Computed values

[optB88-vdW] SrMoO4 (I41/amd): electron effective mass m* = 1.26 mₑ
[B3PW91] α-SrSiO3 (C2/c), +1.2% uniaxial strain along [010]: theoretical VBM–CBM gap = 6.74 eV